1. As2S3 [P-1], sheet, 2 layers: DFT-LDA EA 3.6 eV
2. trigonal Ga2AlN3 [P3m1, #156], (11-20) face, 7.9 Å film: DFT (PBEsol) EA 3.9 eV
3. ScGe2SbSe5 [P3m1], sheet, 1 layer: rev-vdW-DF2 (remark: doubtful) EA 4.3 eV
4. Hf2Zr2Te3Se3S2, 2D sheet: DFT (PBEsol) EA 5.0 eV